| Crystal | Case | Method | Remark | Impurity segregation energy with respect to the substitutional position in bulk Cu (negative = attractive) [eV] |
|---|---|---|---|---|
| Pd solute at the Σ13 (431)/[-111] symmetrical tilt grain boundary of fcc Cu | substitutional at the most compressed Cu site, one solute per 0.98 nm² | r²SCAN | this method missed its lab check | 0.06 |